DFT results

compound & space group & case & functional & result \\
\hline
Hf3Sn & Pm-3n & at the lattice parameters of Nb3Sn & PET-MAD-S 1.6 (machine-learned potential) & shear modulus (VRH average) 63.79 GPa; isotropic Young's modulus in the Voigt–Reuss–Hill (VRH) scheme 170.3 GPa; C11 307.3 GPa; C12 103.8 GPa; C44 46.23 GPa; Poisson's ratio from the Hill-averaged bulk and shear moduli 0.335 \\
TiMn2Ga & P4/mmm & - & MACE-MPA-0 (machine-learned potential) & shear modulus (VRH average) 60.55 GPa; isotropic Young's modulus in the Voigt–Reuss–Hill (VRH) scheme 155.5 GPa; C11 228.1 GPa; C12 81.66 GPa; C13 103.8 GPa; C33 114.2 GPa \\
Cs2IrBr5 & P4/mmm & - & MACE-MPA-0 (machine-learned potential) & shear modulus (VRH average) 5.11 GPa; isotropic Young's modulus in the Voigt–Reuss–Hill (VRH) scheme 12.72 GPa; C11 14.62 GPa; C12 1.98 GPa; C13 3.83 GPa; C33 32.04 GPa \\
Fe2MnNi4 & Imm2 & - & PET-OMat-S (machine-learned potential) & shear modulus (VRH average) 97.39 GPa; isotropic Young's modulus in the Voigt–Reuss–Hill (VRH) scheme 237.1 GPa; Poisson's ratio from the Hill-averaged bulk and shear moduli 0.217; polycrystalline longitudinal sound velocity 5.591 km/s; transverse acoustic velocity vT in polycrystalline form 3.360 km/s; θD from elastic constants 496.9 K \\
KHCl2 & I4/mcm & - & LDA & shear modulus (VRH average) 11.72 GPa; isotropic Young's modulus in the Voigt–Reuss–Hill (VRH) scheme 30.22 GPa; Poisson's ratio from the Hill-averaged bulk and shear moduli 0.289; polycrystalline longitudinal sound velocity 4.245 km/s; transverse acoustic velocity vT in polycrystalline form 2.311 km/s \\
Hf2Ru3Ni4 & C2/m & - & PET-OMat-S (machine-learned potential) & shear modulus (VRH average) 72.67 GPa; isotropic Young's modulus in the Voigt–Reuss–Hill (VRH) scheme 194.7 GPa; Poisson's ratio from the Hill-averaged bulk and shear moduli 0.340; polycrystalline longitudinal sound velocity 5.090 km/s; transverse acoustic velocity vT in polycrystalline form 2.508 km/s; θD from elastic constants 345.4 K \\
Pd5Co2Sn & I4/mmm & - & MACE-MPA-0 (machine-learned potential) & shear modulus (VRH average) 55.96 GPa; isotropic Young's modulus in the Voigt–Reuss–Hill (VRH) scheme 149.8 GPa; C11 208.8 GPa; C12 130.2 GPa; C13 129.7 GPa; C33 192.1 GPa \\
rhombohedral Lu6MoO12 & R-3 & - & MACE-MPA-0+D3(BJ) (machine-learned potential) & shear modulus (VRH average) 65.51 GPa; isotropic Young's modulus in the Voigt–Reuss–Hill (VRH) scheme 172.4 GPa; C11 233.9 GPa; C12 126.1 GPa; C13 98.76 GPa; C33 292.2 GPa \\